[scalar-relativistic r2SCAN] free pair of neutral calcium and thallium atoms, energetically lowest electronic state obtained: highest occupied molecular orbital (HOMO) energy at r = 0.3 Å = -4.90 eV, highest occupied molecular orbital (HOMO) energy at r = 0.35 Å = -4.05 eV, highest occupied molecular orbital (HOMO) energy at r = 0.4 Å = -2.76 eV, highest occupied molecular orbital (HOMO) energy at r = 0.45 Å = -2.14 eV, highest occupied molecular orbital (HOMO) energy at r = 0.5 Å = -3.02 eV, highest occupied molecular orbital (HOMO) energy at r = 0.6 Å = -3.66 eV
[scalar-relativistic r2SCAN] free pair of neutral cobalt and cesium atoms, energetically lowest electronic state obtained: highest occupied molecular orbital (HOMO) energy at r = 2.2 Å = -3.23 eV, highest occupied molecular orbital (HOMO) energy at r = 2.4 Å = -3.19 eV